DFT results

At the r²SCAN level, Pd1 Pt3 Sb4 Sr2 in P-4m2 shows a formation energy per atom of -0.9 eV atom⁻¹. At the r2SCAN+rVV10 level, C13H14Cl2CoN2 in Imm2 shows a formation energy per atom of -0.2 eV atom⁻¹.